crystal, case, method, remark, result
V_O + N near the interface of a-Al₂O₃ on a-InGa₃Zn₂O₈, distance from interface 1 into the amorphous Al₂O₃: 0.7 Å, DFT-HSE06, one site in one model; the glass itself may hold the carrier; includes a wider rearrangement of the stack; this method missed its lab check, transition level above valence band of amorphous InGa3Zn2O8 (+1/0) 1.98 eV
"O vacancy whose neighbors include 2 N in place of 2 O, near the interface of a-HfO₂ on a-InGa₃Zn₂O₈", distance from interface 1 into the amorphous HfO₂: 0.2 Å, DFT-r2SCAN, one site in one model; one charge is only metastable; the glass itself may hold the carrier; includes a wider rearrangement of the stack; the same calculation in HSE06 missed its lab check, transition level above valence band of amorphous InGa3Zn2O8 (+2/+1) 2.38 eV